When Ti4CN3 [Pmmm] is calculated with PBE, the electronic density of states near the Fermi level (within about 0.4 eV) is 0.367 states/eV per atom.

When FeNi₂GaN [No. 123] is calculated with PBE, the electronic density of states near the Fermi level (within about 0.4 eV) is 0.452 states/eV per atom, the spin polarisation in the vicinity of the Fermi level is -3.13 % and the maximum local spin moment is 1.849 μB.

When cadmium incorporated on the germanium sublattice in dinickel germanide [No. 194] (16.7% Cd) is calculated with PBE, the electronic density of states near the Fermi level (within about 0.4 eV) is 0.612 states/eV per atom.

We ran r2SCAN on Zr3PtS4Te4 [Pm] and found that its electronic density of states near the Fermi level (within about 0.4 eV) is 0.174 states/eV per atom.

When Hg₂Ga₂Se₃Te [No. 156] is calculated with r2SCAN+D4, the electronic density of states near the Fermi level (within about 0.4 eV) is 0.419 states/eV per atom.

When phosphorus incorporated on the sulfur sublattice (8-fold site) in RbCu₄S₃ [No. 123] (1 in 12) is calculated with PBE, the electronic density of states near the Fermi level (within about 0.4 eV) is 0.405 states/eV per atom.

When strontium incorporated on the barium sublattice in BaAlSi [No. 187] (1 in 8) is calculated with optB88-vdW, the electronic density of states near the Fermi level (within about 0.4 eV) is 0.499 states/eV per atom.

When Ta₃WMo₂ [No. 38] is calculated with PBEsol, the electronic density of states near the Fermi level (within about 0.4 eV) is 0.673 states/eV per atom, the VRH shear modulus G is 88.41 GPa, the VRH-averaged elastic modulus E is 237.1 GPa and the ν_H is 0.341.

We ran PBE on substitutional arsenic (site 1 of 2) in R8 germanium [No. 148] (1 in 32) and found that its electronic density of states near the Fermi level (within about 0.4 eV) is 0.208 states/eV per atom.

We ran PBEsol on hafnium incorporated on the titanium sublattice (site 1 of 4) in ordered TiSi₀.₅Ge₀.₅ [No. 11] (1 in 16) and found that its electronic density of states near the Fermi level (within about 0.4 eV) is 0.445 states/eV per atom.

We ran PBEsol on CoNi₃Si₈ [No. 47] and found that its electronic density of states near the Fermi level (within about 0.4 eV) is 0.177 states/eV per atom.

We ran r2SCAN on CoAuCuIn [No. 216] and found that its electronic density of states near the Fermi level (within about 0.4 eV) is 0.442 states/eV per atom.

When NiCuAl2 [P4/mmm] is calculated with LDA, the electronic density of states near the Fermi level (within about 0.4 eV) is 0.236 states/eV per atom.

When Hf₂ZrSe₄Te₂ [No. 12] is calculated with LDA, the electronic density of states near the Fermi level (within about 0.4 eV) is 0.228 states/eV per atom.

When TiPdGe [No. 189] is calculated with r2SCAN, the electronic density of states near the Fermi level (within about 0.4 eV) is 0.584 states/eV per atom.

We ran PBEsol on the neutral boron interstitial in niobium monocarbide [No. 139] (under +1.6% of biaxial strain in the (001) plane, 32-atom cell) and found that its electronic density of states near the Fermi level (within about 0.4 eV) is 0.357 states/eV per atom.

When Fe₂InSb [No. 187] is calculated with PBEsol, the electronic density of states near the Fermi level (within about 0.4 eV) is 0.851 states/eV per atom, the spin polarisation in the vicinity of the Fermi level is -30.08 % and the maximum local spin moment is 2.063 μB.

When ordered TaSi₀.₅Ge₀.₅ [No. 25] is calculated with LDA, the electronic density of states near the Fermi level (within about 0.4 eV) is 0.405 states/eV per atom.

We ran PBEsol on SnGe [P3m1] and found that its electronic density of states near the Fermi level (within about 0.4 eV) is 0.139 states/eV per atom.

We ran PBEsol on a neutral zirconium vacancy in ordered Hf₀.₅Zr₀.₅ [No. 166] (32-atom cell) and found that its electronic density of states near the Fermi level (within about 0.4 eV) is 1.406 states/eV per atom.

We ran rev-vdW-DF2 on GaCCl [No. 164] and found that its electronic density of states near the Fermi level (within about 0.4 eV) is 0.128 states/eV per atom.

When CaZn5B2N6 [I4/mmm] is calculated with PBE (remark: doubtful), the electronic density of states near the Fermi level (within about 0.4 eV) is 0.104 states/eV per atom.

We ran PBEsol on the (010) face of orthorhombic nickel germanide [No. 62] (7.0 Å film) and found that its electronic density of states near the Fermi level (within about 0.4 eV) is 0.553 states/eV per atom.

We ran PBEsol on Fe₃Co₂Ni [No. 65] and found that its electronic density of states near the Fermi level (within about 0.4 eV) is 0.932 states/eV per atom, its spin polarisation in the vicinity of the Fermi level is -66.42 % and its maximum local spin moment is 2.787 μB.